| crystal | symmetry | case | theory | remark | result |
|---|---|---|---|---|---|
| HI adsorbed on Al-terminated RuAl(100) | - | - | r2SCAN+rVV10//rev-vdW-DF2 | the same calculation in rev-vdW-DF2 missed its lab check | adsorption energy ΔE$_{ads}$ (exothermic negative) -0.35 eV |
| Si$_2$CN$_4$ | Aea2 | Mg$_{\mathrm{Si}}$ | hybrid DFT (HSE06) | - | zero-phonon line for electron capture in charge state -1 4.27 eV; Franck–Condon relaxation energy on electron trapping by the -1 charge state 1.05 eV; average vibrational quantum for electron capture by a centre of charge -1 100 meV; lower limit of the Huang-Rhys parameter for electron capture at q = -1 10.5; classical electron capture barrier ΔE$_b$ (initial charge -1) 2.47 eV; PL band maximum ħω_max for radiative capture of a CBM electron in charge state -1 3.22 eV |
| InGaZnO4 | P2/m | interstitial F next to interstitial H, Ga and Zn ordered in rows, charge 0, C1 symmetry | PBEsol at r2SCAN's lattice | - | H–O bond length at the defect (84-site supercell, single k-point) 0.986 Å; H···F distance from the defect's H to the nearest acceptor it faces (84-site supercell, single k-point) 2.018 Å; F–Ga bond length at the defect (84-site supercell, single k-point) 1.935 Å |
| (101) surface of α-cristobalite SiO$_2$ with 4.9 F/nm² | - | ligand transfer F* + Si(CH3)4 → CH3* + SiF(CH3)3, which hands CH3 to a top Si atom (originally bonded to 3 O and 1 F), surface area of 1.63 nm² per cell | transition-state theory on r2SCAN+rVV10 | this method missed its lab check on barriers | log10 of the surface reaction rate constant in s⁻¹ at 150 °C, from the adsorbed state -17.9; log10 of the surface reaction rate constant in s⁻¹ at 250 °C, from the adsorbed state -12.2; log10 of the surface reaction rate constant in s⁻¹ at 350 °C, from the adsorbed state -8.3 |